DFT results

Task: estimate the LDA result for HfN$_{6}$Ta$_{5}$ (#187) (at the lattice parameters of HfZr$_{5}$N$_{6}$).
Answer: density of states within about 0.4 eV of the Fermi level 0.321 states/eV per atom

Q: What does rVV10 give for PtSe$_{8}$Ti$_{3}$ (#164)?
A: The density of states within about 0.4 eV of the Fermi level is 0.410 states/eV per atom, the shear modulus (Hill average) is 22.93 GPa, the Young's modulus (Hill average) is 57.98 GPa, the elastic constant C11 is 112.3 GPa, the elastic constant C12 is 32.08 GPa and the elastic constant C13 is 20.79 GPa.

Task: estimate the HSE12 result for AsCu$_{3}$Se$_{4}$ (#215).
Answer: density of states within about 0.4 eV of the Fermi level 0.158 states/eV per atom

Task: estimate the r²SCAN+SOC result for AuBa$_{2}$ (#164).
Answer: density of states within about 0.4 eV of the Fermi level 0.851 states/eV per atom